With RPBE + Boltzmann transport, we obtain for orthorhombic CaAg2 intermetallic (space group Imma) (remark: the same calculation in r2SCAN missed its lab check) an electron-phonon resistivity at 373 K along [100] of 7.79 μΩ·cm, a b-axis phonon-limited resistivity at 373 K of 14.6 μΩ·cm, an electron-phonon resistivity at 373 K along [001] of 10.8 μΩ·cm and a ρph,avg at 373 K (average over directions) of 10.3 μΩ·cm.

With r²SCAN with spin–orbit coupling + Boltzmann transport, we obtain for HfAu3 (space group Pmmn) (with the a axis shorter than b) (remark: the same calculation in r2SCAN missed its lab check) an electron-phonon resistivity at 373 K along [100] of 30.9 μΩ·cm, a b-axis phonon-limited resistivity at 373 K of 21.5 μΩ·cm, an electron-phonon resistivity at 373 K along [001] of 49.1 μΩ·cm and a ρph,avg at 373 K (average over directions) of 30.2 μΩ·cm.

With PBEsol + Boltzmann transport, we obtain for orthorhombic LiRh3 intermetallic (space group Imm2) (remark: the same calculation in r2SCAN missed its lab check) an electron-phonon resistivity at 373 K along [100] of 9.86 μΩ·cm, a b-axis phonon-limited resistivity at 373 K of 23.8 μΩ·cm, an electron-phonon resistivity at 373 K along [001] of 15.7 μΩ·cm and a ρph,avg at 373 K (average over directions) of 14.5 μΩ·cm.